DFT results

We ran rSCAN on MgCu4Sn in F-43m and found that its mean density of states in a window of roughly ±0.2 eV centred on EF is 0.143 states/eV per atom.
We ran DFT (r2SCAN) on Ga2SrB2O7 in #155 (remark: doubtful) and found that its hole eff. mass (directional harmonic avg.) is 7.559 m₀.
When PdTlRbF3Br in #6 (-1% biaxial strain parallel to (001)) is calculated with DFT (PBEsol), the volume per atom is 22 Å³/atom.
We ran LDA (VWN)+SOC on Au2Ag in I4/mmm (on the lattice of Au2In) and found that its mean density of states in a window of roughly ±0.2 eV centred on EF is 0.286 states/eV per atom and its mean magnitude of the group velocity on the Fermi surface is 11.45 10⁵ m/s.
When Fe3Zr8Ge in #89 is calculated with PET-OMat-S (machine-learned potential) (remark: doubtful: it relaxed to a cell whose proportions differ from the given one's by over 8%), the formation enthalpy is -0.3 eV per atom.
We ran rVV10 on SnHf2S2Se4 in #156 and found that its calculated direct band gap is 1.180 eV.
We ran HISS on Cd4S3Te in Amm2 and found that its calculated direct band gap is 1.505 eV.
We ran DFT (PBEsol) on RbMgBi in P4/nmm (-2.25% biaxial strain in the (110) plane, other dimensions held) (remark: without LO-TO splitting) and found that its highest optical phonon frequency at Γ is 249 cm⁻¹.